Computed values

Mo(CH2CHCHCH2)3 + O3 + H2 thermal ALD of Mo on an Mo(110) substrate, reactants dosed in the order listed, doses: 10 Pa for 2 s then 100 Pa for 10 s then 100 Pa for 10 s, with 5 s purges / a mean-field microkinetic model on rev-vdW-DF2 (worse than guessing on published processes) (remark: this model missed its lab check; depends on steps whose barriers are unknown; the precursor already loosens a ligand as it lands; the model has no sink for the precursor's carbon, so any that stays limits growth; saturation is unsure, as dense layers rebuild the surface; self-limited growth, with solid MoO2 favoured) / net number of Mo atoms deposited per unit area per cycle at 300 °C 1.6 atoms/nm²